Computed values

| formula | symmetry | method | density [g/cm³] | mean distance to the nearest neighbour [Å] | lattice constant a [Å] | lattice constant b [Å] | lattice constant c [Å] | β of the conventional cell [°] |
|---|---|---|---|---|---|---|---|---|
| monoclinic N2 Sc1 Y1 | No. 12 | PBE | 5.111 | 2.314 | 14.59 | 3.329 | 6.673 | 103.2 |